Computed values

vdW-DF3-opt1 run on titanium niobium silicide Ti3Nb3Si4 in Amm2 finished: DOS within ~0.4 eV of EF = 0.426 states/eV per atom
r2SCAN+rVV10 run on Mg-W-Pt compound Mg3WPt12 in P4/mmm finished: DOS within ~0.4 eV of EF = 0.648 states/eV per atom
DFT (r2SCAN) run on titanium niobium boride Ti2NbB4 in Immm, Zr_Nb, 1 in 5 finished: DOS within ~0.4 eV of EF = 0.295 states/eV per atom
optB88-vdW run on La2Ir3PdAl4 in P-4m2 finished: DOS within ~0.4 eV of EF = 0.646 states/eV per atom
SOGGA run on InAu7Ge2 in I4/mmm, Ni substituting for Au (4-fold site), 7.14% Ni finished: DOS within ~0.4 eV of EF = 0.373 states/eV per atom
rVV10 run on Nb-Ru-In compound Nb6RuIn in Pm-3 finished: DOS within ~0.4 eV of EF = 0.811 states/eV per atom
DFT (r2SCAN) run on Mn-Rh-Ni compound Mn2Rh9Ni in P4/mmm, Au_Ni, 1 in 4 (remark: doubtful) finished: DOS within ~0.4 eV of EF = 1.202 states/eV per atom, electron spin polarization in an energy window around EF = 37.50 %, net μ_spin per cell = 18.29 μB, max. atomic spin moment ms = 3.857 μB
hybrid DFT (HSE06) run on TiNb3Co7Cu in Cm, neutral Co vacancy (next to 6 Co), 36-atom cell (remark: doubtful: the cells may be in different spin or electronic states, so their differences needn't come from the stated change) finished: DOS within ~0.4 eV of EF = 0.557 states/eV per atom, electron spin polarization in an energy window around EF = 11.28 %, net μ_spin per cell = 36.6 μB, max. atomic spin moment ms = 2.055 μB
DFT-PBEsol run on tungsten titanium chromium carbide WTi8CrC10 in C2/m, Cr_Ti^{0} (site 3 of 4), 40-atom cell finished: DOS within ~0.4 eV of EF = 0.346 states/eV per atom, electron spin polarization in an energy window around EF = 14.94 %, net μ_spin per cell = 3.119 μB, max. atomic spin moment ms = 1.157 μB
DFT (r2SCAN) run on yttrium scandium hafnium phosphide YScHf2P4 in P2/m, As_P (next to 3 Hf, 1 Sc and 2 Y), 1 in 16 finished: DOS within ~0.4 eV of EF = 0.324 states/eV per atom
rev-vdW-DF2 run on hafnium tungsten titanium oxide HfW2TiO8 in Imm2, N_O (site 1 of 4), 3.12% N (remark: doubtful: the average over energy may be far from the value at the Fermi level itself, and can even change the other way) finished: DOS within ~0.4 eV of EF = 0.408 states/eV per atom
DFT-PBEsol run on La438 in I4/mmm finished: DOS within ~0.4 eV of EF = 0.305 states/eV per atom, electron spin polarization in an energy window around EF = -15.16 %, max. atomic spin moment ms = 0.286 μB
optPBE-vdW run on Mg-Nb-Rh-In compound Mg2NbRh4In in P4/mmm finished: DOS within ~0.4 eV of EF = 0.361 states/eV per atom
r2SCAN+SOC run on yttrium indium nitride Y3InN2 in P63/mmc, Lu_Y (3-fold site), 1 in 18 finished: DOS within ~0.4 eV of EF = 0.332 states/eV per atom
HISS run on SnSi6CGe6 in P1 finished: DOS within ~0.4 eV of EF = 0.043 states/eV per atom
DFT-PBEsol run on A15 V3Au, Zn_Au, 1 in 8 finished: DOS within ~0.4 eV of EF = 1.336 states/eV per atom
DFT (r2SCAN) run on La-Pt-Sn compound La2Pt3Sn in P63/mmc finished: DOS within ~0.4 eV of EF = 0.651 states/eV per atom
DFT-PBEsol run on Ti2NbSn in P42/mmc, As substituting for Sn, 1 in 8 finished: DOS within ~0.4 eV of EF = 1.331 states/eV per atom
HSE12 run on Zr5V2C2N5 in P1 finished: DOS within ~0.4 eV of EF = 0.239 states/eV per atom
hybrid DFT (HSE06) run on Ca-Sc-Zn compound CaSc2Zn9 in C2/m, Al_Zn (site 2 of 3), 1 in 27 finished: DOS within ~0.4 eV of EF = 0.420 states/eV per atom
DFT (r2SCAN) run on Cu3Au-type VIr3 finished: DOS within ~0.4 eV of EF = 0.589 states/eV per atom
DFT (LDA) run on zirconium nitride in P-62m finished: DOS within ~0.4 eV of EF = 0.583 states/eV per atom
r2SCAN+SOC run on Rh-Pt compound Rh3Pt in Pm-3m, N_i^{0}, 32-atom cell finished: DOS within ~0.4 eV of EF = 1.383 states/eV per atom
r2SCAN+SOC run on Sc2Ir5P2 in P4/mmm, Pt substituting for Ir (14-fold site), 1 in 20 finished: DOS within ~0.4 eV of EF = 0.331 states/eV per atom
AM05 run on Pt-In compound Pt3In2 in P63/mmc, Pd_Pt, 1 in 24 (remark: doubtful) finished: DOS within ~0.4 eV of EF = 0.227 states/eV per atom
DFT (LDA) run on Mg9Si5 in P63/m finished: DOS within ~0.4 eV of EF = 0.127 states/eV per atom
HISS run on barium iridium tin silicide Ba2Ir2SnSi in P4mm, Ge_Sn, 1 in 4 (remark: doubtful: it relaxed to a cell whose proportions differ from the given one's by over 8%) finished: DOS within ~0.4 eV of EF = 0.482 states/eV per atom
DFT-PBEsol run on zirconium tantalum nitride ZrTa2N4 in Cmcm finished: DOS within ~0.4 eV of EF = 0.375 states/eV per atom
DFT-PBEsol run on Ti3B4 in Immm, Br substituting for B (3-fold site), 5% Br finished: DOS within ~0.4 eV of EF = 0.324 states/eV per atom
DFT (r2SCAN) run on Ca2Cu2AsSb in P-6m2, V_Cu^{0} (next to 3 Sb), 24-atom cell (remark: doubtful: the average over energy may be far from the value at the Fermi level itself, and can even change the other way) finished: DOS within ~0.4 eV of EF = 0.125 states/eV per atom
DFT (r2SCAN) run on Ti2CuPt2 in Fmm2 finished: DOS within ~0.4 eV of EF = 0.845 states/eV per atom
SCAN+rVV10 run on Hf3Pd4Ge2Si2 in C2/m, Ta substituting for Hf (13-fold site), 1 in 9 finished: DOS within ~0.4 eV of EF = 0.349 states/eV per atom